Calculated properties

Task: estimate the r²SCAN result for an a-SiO$_2$/mostly crystalline HfO$_2$ interface with a 75/25 Nd/Sr mixed-oxide layer (remark: a learned potential made the glass).
Answer: ΔVt -0.916 V, added thickness 2.683 Å and formation energy E$_f$ per cation (crystalline oxide reference) -0.518 eV

Q: What does r²SCAN give for the BaO_x-layered amorphous SiO$_2$/largely crystalline HfO$_2$ stack (remark: a learned potential made the glass)?
A: The ΔVt is -1.329 V, the added thickness is 3.109 Å and the formation energy E$_f$ per cation (crystalline oxide reference) is -1.415 eV.